DFT results

* Ba6PdTi2O11 (space group Immm, orthorhombic): r2SCAN+rVV10 formation energy -3.03 eV/atom